DFT results

With r²SCAN, we obtain for Mn2As2O7 [C2/c] an E_form of -1.64 eV atom⁻¹.

With r²SCAN, we obtain for cubic CePt3 [Pm-3m, no. 221] a B_0 of 188 GPa.

Calculations on monoclinic Sc16W7O46 [C2/m, no. 12] with r2SCAN+U (remark: the magnetic order is undecided) yield a net magnetization of 0.03 μB per atom.

Calculations on orthorhombic BaPdSe2 [Cmcm, no. 63] with r2SCANh yield a volume of 28.7 Å^3/atom.

Calculations on orthorhombic CoIrGe2 [Pmn2_1, no. 31] with r²SCAN yield an E_form of -0.20 eV atom⁻¹.

Calculations on orthorhombic SrLa4NiS4 [Cmcm, no. 63] with PBEsol yield a volume of 24.5 Å^3/atom.

With r2SCAN+rVV10, against HSE06's band edges, we obtain for a Zr atom occupying a Ta lattice site in orthorhombic Ta3O7Br [Cmcm, no. 63] a dopant acceptor level above the VBM of 0.68 eV and a depth ΔE of the deepest defect level from the closer of E_c and E_v of 0.68 eV.

Calculations on orthorhombic Y3As2Se [Immm, no. 71] with r²SCAN yield an E_form of -1.95 eV atom⁻¹.

Calculations on La3Bi5O12 [P-1] with r2SCAN+U yield a density of 7.68 g/cm^3 and a formation energy ΔE_cp relative to the most competing phases of 29 meV atom⁻¹.

Calculations on monoclinic Li2HgGaAlS5 [C2, no. 5] with r²SCAN yield a volume of 21.0 Å^3/atom.

Calculations on the (110) surface of chalcopyrite BeSiAs2 [I-42d] with band alignment in G0W0 (on r2SCAN's bands) yield an ionisation energy of the most stable surface (G₀W₀) of 6.10 eV and an electron affinity χ at the G_0W_0 level of 4.19 eV.

With r2SCAN+rVV10, we obtain for the (100) surface of Rh5In4Al [C2/m] a work function φ of 4.51 eV.

Calculations on monoclinic SrMnSiO5 [C2/c, no. 15] with r²SCAN yield a maximum local magnetic moment of 2.33 Bohr magnetons, a J_s of 0.00 T and an E(lowest non-FM order) − E(FM) of -58 meV per magnetic atom.

With HSE06, we obtain for AlVO4 [Cmcm] a calculated smallest direct band-gap energy E_g,dir of 4.75 eV.

With r²SCAN, we obtain for NaGeB3 [Amm2] a r2SCAN high-frequency relative permittivity of 8.62.

With r2SCAN+rVV10, we obtain for Li6W2Te3Se4 [C2] a net magnetization of 0.00 μB per atom.

With PBEsol, we obtain for hexagonal La3Mg3Ni2Al [P-62m, no. 189] an elastic shear modulus of 26 GPa and an E-modulus of 67 GPa.

With r²SCAN, we obtain for pyrochlore calcium pyrotantalate a density of 6.48 g/cm^3, a formation energy ΔE_cp relative to the most competing phases of 15 meV atom⁻¹ and a cohesion energy of 6.95 eV atom⁻¹.

Measurements on CdSiAs2 (I-42d) find a density of 5.12 g/cm³ (chalcopyrite, 298 K, X-ray). Calculations on chalcopyrite cadmium silicon diarsenide with r2SCAN+rVV10 yield a density of 5.09 g/cm^3, a formation energy ΔE_cp relative to the most competing phases of -48 meV atom⁻¹ and a cohesion energy of 3.26 eV atom⁻¹.

With DD-r2SCANH with spin-orbit coupling, we obtain for rhombohedral GaAlO3 [R3c, no. 161] a difference between the lowest direct and fundamental band gaps (E_dir − E_g) in DD-r2SCANH of 0.08 eV.

With r²SCAN, we obtain for rhombohedral Zn9Ge8Ta2O30 [R-3, no. 148] an elastic shear modulus of 60 GPa and an E-modulus of 162 GPa.

With r2SCAN+U+rVV10, we obtain for rhombohedral CaNi(CO3)2 [R-3, no. 148] a B_0 of 114 GPa.

Calculations on cubic Ti8C7N [Fm-3m, no. 225] with r²SCAN yield a B_0 of 269 GPa.

With r²SCAN, we obtain for hexagonal TiMo2In2C2 [P6_3/mmc, no. 194] a density of 8.08 g/cm^3, a formation energy ΔE_cp relative to the most competing phases of 24 meV atom⁻¹, a cohesion energy of 5.50 eV atom⁻¹ and a DOS at the Fermi level of 0.42 per eV per atom.

Calculations on trigonal GaMo3Te3 [P-3, no. 147] with HSE06 yield a calculated smallest direct band-gap energy E_g,dir of 0.36 eV.

With r²SCAN, we obtain for orthorhombic K2CuBi(110) surface [Cmcm, no. 63] a surface energy γ of 0.28 J m-2.

With r2SCAN+rVV10, we obtain for the (111) surface of CsRbCd2BrCl5 [Pmc21] a surface energy γ of 0.35 J m-2.

With r²SCAN, we obtain for orthorhombic Lu2Hf3 [Cmme, no. 67] a calculated VBM–CBM gap of 0.00 eV.

Experiment gives Pd2Se (phase not stated) a band gap of 0 eV (a metal, no gap). Calculations on orthorhombic Pd2Se [Pnma, no. 62] with r²SCAN yield a calculated VBM–CBM gap of 0.00 eV.

Calculations on monoclinic K4P2O6·4H2O(021) surface [Cc, no. 9] with r²SCAN yield a surface energy γ of 0.42 J m-2.

With r2SCAN+U, we obtain for FeVSi2O6 [Pna21] a maximum local magnetic moment of 3.35 Bohr magnetons, a J_s of 0.00 T and an E(lowest non-FM order) − E(FM) of -67.6 meV per magnetic atom.

With r2SCAN+rVV10, we obtain for monoclinic tantalum monosulfide (TaS) [P2_1/m, no. 11] a net magnetization of 0.00 μB per atom.